Simulation summary

Formula & Symmetry & Case & Functional & Remark & Result \\
\hline
Zr2S3Se & P3m1 & - & DFT (PBE) & - & effective mass of electrons 0.65 m₀ \\
Zr2GeO6 & P-3m1 & - & SevenNet-l3i5+D3(BJ) (machine-learned potential) & - & cell volume per atom 10.6 A^3/atom \\
C15b MgCu4Sn & - & pressure: 8 GPa & DFT (PBEsol) & - & cell volume per atom 13.4 A^3/atom \\
SnSiS4 & I-4 & - & PET-OMAD-S (machine-learned potential) & - & lowest zone-centre optic mode frequency (negative when imaginary) 85.55 cm^-1 \\
K2SrGeI6 & P4/mmm & pressure: 1.5 GPa & HSEsol & - & computed direct band gap 1.744 eV \\
TiSi2N4 & Pm & pressure: 10 GPa & DFT (PBEsol) & - & effective mass of electrons 1.23 m₀ \\
GeSi2O6 & C2 & (100) biaxial strain, ε_∥ = +1.5%, ε_⊥ = 0 & HSE06@PBE & - & computed bandgap 6.25 eV \\
MnCrF4 & Cmmm & - & DFT (r2SCAN) & doubtful: it includes the strain energy of another functional's geometry & formation energy per atom -2.77 eV atom⁻¹ \\